{"compound": "e + ZrH2F → H + ZrHF+ + 2e (dissociative ionization, gas phase)", "method": "ωB97M-V//ωB97X-D3(BJ)", "remark": "not checked against measurements", "thermochemical threshold at 0 K [eV]": 10.12}
{"compound": "gas-phase dissociative electron attachment e⁻ + WCp2H2 → WCp2H⁻ + H", "method": "ωB97M-V//ωB97X-D3(BJ)", "remark": "not checked against measurements", "thermochemical threshold at 0 K [eV]": 2.57}
{"compound": "gas-phase dissociative electron attachment e⁻ + ZrCpF → ZrCp⁻ + F", "method": "B2GP-PLYP-D3(BJ)//ωB97X-D3(BJ)", "remark": "not checked against measurements", "thermochemical threshold at 0 K [eV]": 6.37}
{"compound": "gas-phase dissociative ionization e⁻ + Se(OH)(OMe) → Se(OH)⁺ + OCH3 + 2 e⁻", "method": "ωB97M-V//ωB97X-D3(BJ)", "remark": "not checked against measurements", "thermochemical threshold at 0 K [eV]": 11.49}